Calculated properties

| Crystal | Symmetry | Method | Remark | Result | experiment |
|---|---|---|---|---|---|
| Ag3Pd3GaO8 | C2/m, #12 | r2SCAN | - | mean Bader basin volume V_Bader of Ag 22.4 Å3; mean Bader basin volume V_Bader of Pd 12.1 Å3; mean Bader basin volume V_Bader of Ga 7.4 Å3; mean Bader basin volume V_Bader of O 11.9 Å3 | - |
| BaCuGaF6 | C2 | r2SCAN | - | calculated electronic band gap 1.78 eV | - |
| Y3Ag2Ga | P4/mmm | r2SCAN | - | reflectance at 450 nm 40 %; reflectance at 550 nm 53 %; reflectance at 633 nm 57 %; reflectance at 650 nm 57 % | - |
| NiPdAuIn | F-43m | r2SCAN | - | real part of the dielectric function at 633 nm -6.7; Im(ε) at 633 nm 18 | - |
| MgIBr | P21/m, #11 | r2SCAN+rVV10 | - | formation energy per atom -1.45 eV per atom | - |
| theta-Al2O3 | C2/m | GW (G0W0 from r2SCAN) | - | calculated Eg^dir 8.44 eV; QP renormalization factor Z_VBM 0.81; QP renormalization factor Z_CBM 0.86 | Al2O3 (sapphire, R-3c): band gap = 9.0 eV (300 K) |
| Ta4NbRu | Cmmm, #65 | r2SCAN | metallic, and in good metals electrons carry most of the heat | Pugh's ratio B/G 2.51; longitudinal speed of sound 4.79 km s⁻¹; shear-wave speed cs 2.45 km s⁻¹; Debye velocity 2.74 km s⁻¹; θD 317 K; minimal lattice thermal conductivity (k_min) 0.81 W/(m K) | - |
| Sc6SnP2S3 | C2/m, #12 | r2SCAN | - | electron occupation of the 3d subshell per scandium atom 1.9; barycentre of the filled part of the Sc 3d band referenced to the Fermi energy -3.18 eV; electron occupation of the 5s subshell per tin atom 1.4; barycentre of the filled part of the Sn 5s band referenced to the Fermi energy -7.71 eV; electron occupation of the 5p subshell per tin atom 3.2; barycentre of the filled part of the Sn 5p band referenced to the Fermi energy -2.06 eV | - |
| VRh4Pt | Cmmm | r2SCAN | - | N(EF) 0.70 per eV per atom | - |
| Zr4Ru7Si6 | Im-3m, #229 | r2SCAN | - | Vzz(Zr) 14.9 ×10²¹ V/m²; asymmetry parameter of the electric field gradient at Zr 0.00; abs(CQ) for Zr 63.6 MHz; frequency of the uppermost Zr NQR line 19.1 MHz; Vzz(Si) 0.16 ×10²¹ V/m²; asymmetry parameter of the electric field gradient at Si 0.00 | - |
| Cs2HfO3 | Cmcm | r2SCAN | - | hull distance 0.0 meV per atom; cohesive energy 5.40 eV per atom; crystal density 6.33 g/cm³; ΔEf with SOC -2.696 eV per atom | - |
| Hf2CrAl3 | P63/mmc | r2SCAN | - | Vzz(Hf) 2.87 ×10²¹ V/m²; asymmetry parameter of the electric field gradient at Hf 0.00; abs(CQ) for Hf 234 MHz; frequency of the uppermost Hf NQR line 50.1 MHz; Vzz(Cr) 2.72 ×10²¹ V/m²; asymmetry parameter of the electric field gradient at Cr 0.00 | - |
| Mn2ZnGe | P4/mmm, #123 | r2SCAN | - | bare plasma frequency ωpl 3.16 eV; square root of the mean-square Fermi velocity 4.06 ×10⁵ m/s; product of resistivity and mean free path 21.9 ×10⁻¹⁶ Ω m²; minimum plasma frequency 2.82 eV; largest principal plasma frequency 3.77 eV; ρ × λ (best axis) 15.2 ×10⁻¹⁶ Ω m² | - |
| C16H38Br2N2O2 | P-1, #2 | r2SCAN+rVV10 | - | electron band mass 1.20 m0 | - |
| CaTiMo(PO4)3 | R3c, #161 | r2SCAN+U | - | formation energy per atom -2.77 eV per atom | - |
| Cr2VI6 | C2/m, #12 | r2SCAN+U+rVV10 | - | μ0M 0.43 T | - |